1. InGaZnO₄ in the amorphous phase, In atom (bonded to 5 O; to 6 O without the defect; 2.36 Å from the defect) at an O vacancy holding two H (charge +2; as one H on metal and a hydroxyl; the missing O was bonded to 3 In and 1 Ga; nearest metals In at 2.1 Å, In at 2.2 Å, Ga at 2.3 Å, In at 2.4 Å and Ga at 3.4 Å): r²SCAN (remark: such values missed their lab check, which had only other elements; a learned potential made the glass) quadrupole coupling C_Q of ¹¹⁵In -120 MHz, field-gradient asymmetry η 0.28